DFT results

We ran HSE06-D3//r2SCAN+rVV10 on a methanol molecule adsorbed on the clean (101̄0) surface of AlN (1.08 intact molecules per nm²) (remark: not checked against measurements; at best metastable, as a reacted form is lower in r2SCAN+rVV10) and found that its adsorption energy (negative if bound) is -1.61 eV.
When SiH2Cl2 adsorbed on amorphous SiO2 with 2.1 OSiMe3 and 2.1 OH per nm² (coverage 0.69 per nm², intact) is calculated with rev-vdW-DF2//r2SCAN+rVV10 (remark: not checked against measurements; distant slab atoms move, so it may depend on the cell's size; one small patch, and a learned potential made the glass; the surface is metastable, as it has a lower form), the adsorption energy (negative if bound) is -0.42 eV.